DFT results

Within r2SCAN ΔSCF, substitutional gold complexed with oxygen at an interstitial site in silicon (charge -1, atom: Au with 4 Si at 2.36 to 2.39 Å and 1 O at 2.89 Å, part of the defect) (remark: such values missed their lab check, which had only other elements; the reference defect: the ground state's spin is unsure; one k-point can split like atoms by about 0.3 eV; the frozen core may make Au's shifts too large) is found to have an initial-state contribution to the Au 4f core-level shift relative to substitutional Au on the Si site in charge state -1 of 0.02 eV.